Simulation summary

formula	space group	system	functional	remark	result
Pd2In	Pnma	r2SCAN structure, axes b < a < c	r²SCAN + SOC	-	ballistic conductance per area (across the (111) plane) 0.585 ×10¹⁵ S/m²
Ni3Sn	Pmmn	with the a axis shorter than b	r²SCAN + SOC	not checked against measurements	ballistic conductance per area (across the (111) plane) 0.745 ×10¹⁵ S/m²; ballistic conductance per area (mean over all planes) 0.731 ×10¹⁵ S/m²